dried amorphous SiO2, with strained, exposed Si and 1.4 free OH per nm², N atom (bonded to N and C, and to Si of the surface) of intact adsorbed benzotriazole, coverage 0.69 per nm² by r2SCAN on r2SCAN+rVV10 geometries (remark: one small patch, and a learned potential made the glass; the surface is metastable, as it has a lower form) -> ground-state q_Bader(N) -0.85 e, Bader atomic charge q(N) in the core-hole final state, hole charge counted -0.91 e, Bader electron gain ΔN of the adsorbate in response to core ionization (overestimates the transferred charge) 0.12
β-Si3N4(0001) with 6.0 F and 6.0 NH per nm², surface N atom (bonded to 3 Si; 1.1 Å below the surface's top heavy atom; one of 3 alike) by r2SCAN on r2SCAN+rVV10 geometries -> ground-state q_Bader(N) -2.31 e, Bader atomic charge q(N) in the core-hole final state, hole charge counted -1.71 e
2H-AlN, native N interstitial paired with a Si-for-Al substitution, q = 0 by r2SCAN -> Bader atomic charge at a single N site (distance to defect centre: 0.8 Å) -1.64 e, Bader atomic charge at a single N site (distance to defect centre: 1.9 Å) -2.35 e, Bader atomic charge at a single N site (distance to defect centre: 2.1 Å) -1.58 e, mean QTAIM charge q(N) of 2 atoms 2.2 Å from the centre of the defect -2.39 e, Bader atomic charge at a single Al site (distance to defect centre: 2.4 Å) 2.42 e, Bader atomic charge at a single Al site (distance to defect centre: 2.7 Å) 2.42 e
wurtzite GaN, F-for-N substitution paired with a B-for-Ga substitution, q = 0 by r2SCAN -> mean QTAIM charge q(N) of 3 atoms 1.9 Å from the centre of the defect -1.75 e, mean QTAIM charge q(Ga) of 3 atoms 2.9 Å from the centre of the defect 1.28 e, mean QTAIM charge q(Ga) of 5 atoms 3.1 Å from the centre of the defect 1.60 e, mean QTAIM charge q(Ga) of 3 atoms 3.5 Å from the centre of the defect 1.61 e, Bader atomic charge at a single N site (distance to defect centre: 3.7 Å) -1.62 e